DFT results

With HISS, we obtain for Zr2Ir3Ni3 intermetallic in Pmmm a density of states within about 0.4 eV of the Fermi energy of 0.498 states/eV per atom.
With DFT (PBEsol), we obtain for Au_{Pt} in V6PtIn intermetallic in Pm-3 (1-in-4 replacement) a density of states within about 0.4 eV of the Fermi energy of 1.274 states/eV per atom.
Calculations on Au2SbF8 in C2/m with rev-vdW-DF2 yield a density of states within about 0.4 eV of the Fermi energy of 0.087 states/eV per atom.
With vdW-DF-cx, we obtain for B substituting for C (next to 3 Si and 1 Ta) in TaTi2SiC4 in P3m1 (1 in 16) a density of states within about 0.4 eV of the Fermi energy of 0.246 states/eV per atom.
With DFT (PBEsol), we obtain for a neutral O vacancy (site 1 of 2) in Mg2PtGaO6 in R3 (40-atom cell) a density of states within about 0.4 eV of the Fermi energy of 0.399 states/eV per atom.
With AM05, we obtain for Sc_{Zn}⁰ in ScCuZnAl intermetallic in F-43m (supercell size: 32 atoms) a density of states within about 0.4 eV of the Fermi energy of 0.399 states/eV per atom.
Calculations on Sc_{La} in calcium lanthanum iron oxide CaLaFe2O6 in Pmn21 (1-in-4 replacement) with r2SCAN+rVV10 yield a density of states within about 0.4 eV of the Fermi energy of 0.221 states/eV per atom, a spin polarization P close to the Fermi level of 6.73 %, a net spin magnetisation per cell of 35.45 μ_B and a highest spin magnetic moment among all atomic sites of 3.703 μ_B.
Calculations on MgSc2Ru4Al intermetallic in P4/mmm with r2SCAN+D3(BJ)-ATM yield a density of states within about 0.4 eV of the Fermi energy of 0.923 states/eV per atom.